PBE hop and exchange barriers with kinetic Monte Carlo gives the Rh epilayer grown at 25 monolayers/s on a (100)-oriented Rh substrate at 750 K a proportion of atoms entering the seed by place exchange of 0.0 %.
PBE hop and exchange barriers with kinetic Monte Carlo predicts that Cu on the Pd(100) seed (−2% strain, 0.65 ML/s deposition at 470 K) has a proportion of atoms entering the seed by place exchange of 0.4 %.
PBE hop and exchange barriers with kinetic Monte Carlo predicts that Ag on Pd(100) at +2% strain, at 428 K and 100 ML/s has a proportion of atoms entering the seed by place exchange of 0.0 %.